{"compound": "rhombohedral Li2CdCoF6", "space_group": "R3", "method": "r²SCAN+U shifted to the HSE06 gap", "direct absorption onset at α = 1 μm⁻¹ [eV]": 5.70, "theoretical E_onset − E_g [eV]": 1.37, "direct absorption onset at α = 10 μm⁻¹ [eV]": 7.15, "absorption coefficient at 589 nm from direct transitions [per μm]": 0.00, "theoretical maximum power conversion efficiency of a 0.5 μm thick solar cell from direct absorption [%]": 0.0}
{"compound": "calcium titanate-type MgAl2O4", "method": "r²SCAN shifted to the HSE06 gap", "direct absorption onset at α = 1 μm⁻¹ [eV]": 7.25, "theoretical E_onset − E_g [eV]": 0.12, "direct absorption onset at α = 10 μm⁻¹ [eV]": 8.24, "absorption coefficient at 589 nm from direct transitions [per μm]": 0.00, "theoretical maximum power conversion efficiency of a 0.5 μm thick solar cell from direct absorption [%]": 0.0}
{"compound": "orthorhombic BaCo(PO4)F", "space_group": "P2_12_12_1", "method": "r²SCAN+U shifted to the HSE06 gap", "direct absorption onset at α = 1 μm⁻¹ [eV]": 4.84, "theoretical E_onset − E_g [eV]": 0.00, "direct absorption onset at α = 10 μm⁻¹ [eV]": 6.48, "absorption coefficient at 589 nm from direct transitions [per μm]": 0.00, "theoretical maximum power conversion efficiency of a 0.5 μm thick solar cell from direct absorption [%]": 0.0}
{"compound": "trigonal K3CaMn2Br9", "space_group": "P-3m1", "method": "r²SCAN+U+rVV10 shifted to the HSE06 gap", "direct absorption onset at α = 1 μm⁻¹ [eV]": 4.97, "theoretical E_onset − E_g [eV]": 0.13, "direct absorption onset at α = 10 μm⁻¹ [eV]": 5.06, "absorption coefficient at 589 nm from direct transitions [per μm]": 0.00, "theoretical maximum power conversion efficiency of a 0.5 μm thick solar cell from direct absorption [%]": 0.0}
{"compound": "tetragonal MgCdGeCl6", "space_group": "P4_2nm", "method": "r²SCAN+rVV10 shifted to the HSE06 gap", "direct absorption onset at α = 1 μm⁻¹ [eV]": 4.29, "theoretical E_onset − E_g [eV]": 0.03, "direct absorption onset at α = 10 μm⁻¹ [eV]": 4.30, "absorption coefficient at 589 nm from direct transitions [per μm]": 0.00, "theoretical maximum power conversion efficiency of a 0.5 μm thick solar cell from direct absorption [%]": 0.0}
{"compound": "MgGaRhO4", "space_group": "P4122", "method": "r²SCAN shifted to the HSE06 gap", "direct absorption onset at α = 1 μm⁻¹ [eV]": 3.62, "theoretical E_onset − E_g [eV]": 0.48, "direct absorption onset at α = 10 μm⁻¹ [eV]": 4.11, "absorption coefficient at 589 nm from direct transitions [per μm]": 0.00, "theoretical maximum power conversion efficiency of a 0.5 μm thick solar cell from direct absorption [%]": 1.1}
{"compound": "orthorhombic RaSiN2", "space_group": "Cmce", "method": "r²SCAN shifted to the HSE06 gap", "direct absorption onset at α = 1 μm⁻¹ [eV]": 4.42, "theoretical E_onset − E_g [eV]": 0.61, "direct absorption onset at α = 10 μm⁻¹ [eV]": 4.71, "absorption coefficient at 589 nm from direct transitions [per μm]": 0.00, "theoretical maximum power conversion efficiency of a 0.5 μm thick solar cell from direct absorption [%]": 0.0}
{"compound": "rhombohedral Mg3B7O13F", "space_group": "R3c", "method": "r²SCAN shifted to the HSE06 gap", "direct absorption onset at α = 1 μm⁻¹ [eV]": 7.64, "theoretical E_onset − E_g [eV]": 0.58, "direct absorption onset at α = 10 μm⁻¹ [eV]": 8.49, "absorption coefficient at 589 nm from direct transitions [per μm]": 0.00, "theoretical maximum power conversion efficiency of a 0.5 μm thick solar cell from direct absorption [%]": 0.0}
{"compound": "rhombohedral SrMn2(PO4)2", "space_group": "R-3", "method": "r²SCAN+U shifted to the HSE06 gap", "direct absorption onset at α = 1 μm⁻¹ [eV]": 6.03, "theoretical E_onset − E_g [eV]": 0.33, "direct absorption onset at α = 10 μm⁻¹ [eV]": 6.31, "absorption coefficient at 589 nm from direct transitions [per μm]": 0.00, "theoretical maximum power conversion efficiency of a 0.5 μm thick solar cell from direct absorption [%]": 0.0}
{"compound": "trigonal ZnS", "space_group": "P3m1", "method": "r²SCAN shifted to the HSE06 gap", "direct absorption onset at α = 1 μm⁻¹ [eV]": 3.43, "theoretical E_onset − E_g [eV]": 0.03, "direct absorption onset at α = 10 μm⁻¹ [eV]": 4.65, "absorption coefficient at 589 nm from direct transitions [per μm]": 0.00, "theoretical maximum power conversion efficiency of a 0.5 μm thick solar cell from direct absorption [%]": 1.5}
{"compound": "NaLiZn2F6", "space_group": "C2/c", "method": "r²SCAN shifted to the HSE06 gap", "direct absorption onset at α = 1 μm⁻¹ [eV]": 7.08, "theoretical E_onset − E_g [eV]": 0.39, "direct absorption onset at α = 10 μm⁻¹ [eV]": 7.75, "absorption coefficient at 589 nm from direct transitions [per μm]": 0.00, "theoretical maximum power conversion efficiency of a 0.5 μm thick solar cell from direct absorption [%]": 0.0}
{"compound": "monoclinic CaICl", "space_group": "C2/m", "method": "r²SCAN+rVV10 shifted to the HSE06 gap", "direct absorption onset at α = 1 μm⁻¹ [eV]": 5.61, "theoretical E_onset − E_g [eV]": 0.34, "direct absorption onset at α = 10 μm⁻¹ [eV]": 5.79, "absorption coefficient at 589 nm from direct transitions [per μm]": 0.00, "theoretical maximum power conversion efficiency of a 0.5 μm thick solar cell from direct absorption [%]": 0.0}
{"compound": "NaCr(CO3)(SO4)", "space_group": "P21", "method": "r²SCAN+U shifted to the HSE06 gap", "direct absorption onset at α = 1 μm⁻¹ [eV]": 5.30, "theoretical E_onset − E_g [eV]": 0.42, "direct absorption onset at α = 10 μm⁻¹ [eV]": 5.77, "absorption coefficient at 589 nm from direct transitions [per μm]": 0.00, "theoretical maximum power conversion efficiency of a 0.5 μm thick solar cell from direct absorption [%]": 0.0}
{"compound": "monoclinic Sr2MnBr6", "space_group": "P2_1/c", "method": "r²SCAN+U+rVV10 shifted to the HSE06 gap", "direct absorption onset at α = 1 μm⁻¹ [eV]": 5.07, "theoretical E_onset − E_g [eV]": 0.30, "direct absorption onset at α = 10 μm⁻¹ [eV]": 5.80, "absorption coefficient at 589 nm from direct transitions [per μm]": 0.00, "theoretical maximum power conversion efficiency of a 0.5 μm thick solar cell from direct absorption [%]": 0.0}
{"compound": "monoclinic Na2Ca3I8", "space_group": "C2/m", "method": "r²SCAN+rVV10 shifted to the HSE06 gap", "direct absorption onset at α = 1 μm⁻¹ [eV]": 5.10, "theoretical E_onset − E_g [eV]": 0.22, "direct absorption onset at α = 10 μm⁻¹ [eV]": 5.41, "absorption coefficient at 589 nm from direct transitions [per μm]": 0.00, "theoretical maximum power conversion efficiency of a 0.5 μm thick solar cell from direct absorption [%]": 0.0}
{"compound": "CsLiO", "space_group": "Cmce", "method": "r²SCAN+rVV10 shifted to the HSE06 gap", "direct absorption onset at α = 1 μm⁻¹ [eV]": 4.00, "theoretical E_onset − E_g [eV]": 0.20, "direct absorption onset at α = 10 μm⁻¹ [eV]": 4.73, "absorption coefficient at 589 nm from direct transitions [per μm]": 0.00, "theoretical maximum power conversion efficiency of a 0.5 μm thick solar cell from direct absorption [%]": 0.1}
{"compound": "monoclinic Ta2TeO8", "space_group": "C2/m", "method": "r²SCAN shifted to the HSE06 gap", "direct absorption onset at α = 1 μm⁻¹ [eV]": 4.88, "theoretical E_onset − E_g [eV]": 0.46, "direct absorption onset at α = 10 μm⁻¹ [eV]": 5.46, "absorption coefficient at 589 nm from direct transitions [per μm]": 0.00, "theoretical maximum power conversion efficiency of a 0.5 μm thick solar cell from direct absorption [%]": 0.0}
{"compound": "orthorhombic CsH2PO2", "space_group": "Pnma", "method": "r²SCAN shifted to the HSE06 gap", "direct absorption onset at α = 1 μm⁻¹ [eV]": 6.95, "theoretical E_onset − E_g [eV]": 0.20, "direct absorption onset at α = 10 μm⁻¹ [eV]": 7.35, "absorption coefficient at 589 nm from direct transitions [per μm]": 0.00, "theoretical maximum power conversion efficiency of a 0.5 μm thick solar cell from direct absorption [%]": 0.0}
{"compound": "triclinic TlHSeO3", "space_group": "P-1", "method": "r²SCAN shifted to the HSE06 gap", "direct absorption onset at α = 1 μm⁻¹ [eV]": 4.55, "theoretical E_onset − E_g [eV]": 0.37, "direct absorption onset at α = 10 μm⁻¹ [eV]": 4.84, "absorption coefficient at 589 nm from direct transitions [per μm]": 0.00, "theoretical maximum power conversion efficiency of a 0.5 μm thick solar cell from direct absorption [%]": 0.0}
{"compound": "monoclinic CuMgSi2O6", "space_group": "C2/c", "method": "r²SCAN shifted to the HSE06 gap", "direct absorption onset at α = 1 μm⁻¹ [eV]": 3.89, "theoretical E_onset − E_g [eV]": 0.05, "direct absorption onset at α = 10 μm⁻¹ [eV]": 4.55, "absorption coefficient at 589 nm from direct transitions [per μm]": 0.00, "theoretical maximum power conversion efficiency of a 0.5 μm thick solar cell from direct absorption [%]": 0.1}
{"compound": "monoclinic NiC4O4·6H2O", "space_group": "P2_1/c", "method": "r²SCAN+U+rVV10 shifted to the HSE06 gap", "direct absorption onset at α = 1 μm⁻¹ [eV]": 4.99, "theoretical E_onset − E_g [eV]": 0.53, "direct absorption onset at α = 10 μm⁻¹ [eV]": 5.45, "absorption coefficient at 589 nm from direct transitions [per μm]": 0.00, "theoretical maximum power conversion efficiency of a 0.5 μm thick solar cell from direct absorption [%]": 0.0}
{"compound": "trigonal TlAlGeO4", "space_group": "P31c", "method": "r²SCAN shifted to the HSE06 gap", "direct absorption onset at α = 1 μm⁻¹ [eV]": 5.34, "theoretical E_onset − E_g [eV]": 0.10, "direct absorption onset at α = 10 μm⁻¹ [eV]": 5.47, "absorption coefficient at 589 nm from direct transitions [per μm]": 0.00, "theoretical maximum power conversion efficiency of a 0.5 μm thick solar cell from direct absorption [%]": 0.0}
{"compound": "monoclinic Li2Sn(OH)6", "space_group": "P2_1/c", "method": "r²SCAN shifted to the HSE06 gap", "direct absorption onset at α = 1 μm⁻¹ [eV]": 6.30, "theoretical E_onset − E_g [eV]": 0.38, "direct absorption onset at α = 10 μm⁻¹ [eV]": 6.90, "absorption coefficient at 589 nm from direct transitions [per μm]": 0.00, "theoretical maximum power conversion efficiency of a 0.5 μm thick solar cell from direct absorption [%]": 0.0}
{"compound": "rhombohedral RbDyO2", "space_group": "R-3m", "method": "r²SCAN shifted to the HSE06 gap", "remark": "4f levels left out", "direct absorption onset at α = 1 μm⁻¹ [eV]": 5.27, "theoretical E_onset − E_g [eV]": 0.20, "direct absorption onset at α = 10 μm⁻¹ [eV]": 5.58, "absorption coefficient at 589 nm from direct transitions [per μm]": 0.00, "theoretical maximum power conversion efficiency of a 0.5 μm thick solar cell from direct absorption [%]": 0.0}
{"compound": "monoclinic CaSb2F12", "space_group": "C2", "method": "r²SCAN+rVV10 shifted to the HSE06 gap", "direct absorption onset at α = 1 μm⁻¹ [eV]": 7.34, "theoretical E_onset − E_g [eV]": 0.09, "direct absorption onset at α = 10 μm⁻¹ [eV]": 7.89, "absorption coefficient at 589 nm from direct transitions [per μm]": 0.00, "theoretical maximum power conversion efficiency of a 0.5 μm thick solar cell from direct absorption [%]": 0.0}
{"compound": "orthorhombic Ba5Al2Se8", "space_group": "Cmce", "method": "r²SCAN+rVV10 shifted to the HSE06 gap", "direct absorption onset at α = 1 μm⁻¹ [eV]": 3.46, "theoretical E_onset − E_g [eV]": 0.30, "direct absorption onset at α = 10 μm⁻¹ [eV]": 4.13, "absorption coefficient at 589 nm from direct transitions [per μm]": 0.00, "theoretical maximum power conversion efficiency of a 0.5 μm thick solar cell from direct absorption [%]": 1.7}
{"compound": "trigonal Rb3KW2S8", "space_group": "P-3m1", "method": "r²SCAN+rVV10 shifted to the HSE06 gap", "direct absorption onset at α = 1 μm⁻¹ [eV]": 3.12, "theoretical E_onset − E_g [eV]": 0.18, "direct absorption onset at α = 10 μm⁻¹ [eV]": 3.19, "absorption coefficient at 589 nm from direct transitions [per μm]": 0.00, "theoretical maximum power conversion efficiency of a 0.5 μm thick solar cell from direct absorption [%]": 3.4}
{"compound": "Ba6Sc2Al4O15", "space_group": "P2/c", "method": "r²SCAN shifted to the HSE06 gap", "direct absorption onset at α = 1 μm⁻¹ [eV]": 5.64, "theoretical E_onset − E_g [eV]": 0.27, "direct absorption onset at α = 10 μm⁻¹ [eV]": 6.27, "absorption coefficient at 589 nm from direct transitions [per μm]": 0.00, "theoretical maximum power conversion efficiency of a 0.5 μm thick solar cell from direct absorption [%]": 0.0}
{"compound": "hexagonal Ba5Mn3O12Cl", "space_group": "P6_3/m", "method": "r²SCAN+U shifted to the HSE06 gap", "direct absorption onset at α = 1 μm⁻¹ [eV]": 3.61, "theoretical E_onset − E_g [eV]": 0.01, "direct absorption onset at α = 10 μm⁻¹ [eV]": 3.87, "absorption coefficient at 589 nm from direct transitions [per μm]": 0.00, "theoretical maximum power conversion efficiency of a 0.5 μm thick solar cell from direct absorption [%]": 0.8}
{"compound": "monoclinic C14H10N2O9Zn", "space_group": "C2/c", "method": "r²SCAN+rVV10 shifted to the HSE06 gap", "direct absorption onset at α = 1 μm⁻¹ [eV]": 4.56, "theoretical E_onset − E_g [eV]": 0.18, "direct absorption onset at α = 10 μm⁻¹ [eV]": 4.90, "absorption coefficient at 589 nm from direct transitions [per μm]": 0.00, "theoretical maximum power conversion efficiency of a 0.5 μm thick solar cell from direct absorption [%]": 0.0}
{"compound": "monoclinic K3LaY2Se6", "space_group": "C2/m", "method": "r²SCAN+rVV10 shifted to the HSE06 gap", "direct absorption onset at α = 1 μm⁻¹ [eV]": 3.44, "theoretical E_onset − E_g [eV]": 0.59, "direct absorption onset at α = 10 μm⁻¹ [eV]": 3.60, "absorption coefficient at 589 nm from direct transitions [per μm]": 0.00, "theoretical maximum power conversion efficiency of a 0.5 μm thick solar cell from direct absorption [%]": 1.4}
{"compound": "trigonal KBiCdBr6", "space_group": "P-31c", "method": "r²SCAN+rVV10 shifted to the HSE06 gap", "direct absorption onset at α = 1 μm⁻¹ [eV]": 4.54, "theoretical E_onset − E_g [eV]": 0.15, "direct absorption onset at α = 10 μm⁻¹ [eV]": 4.55, "absorption coefficient at 589 nm from direct transitions [per μm]": 0.00, "theoretical maximum power conversion efficiency of a 0.5 μm thick solar cell from direct absorption [%]": 0.0}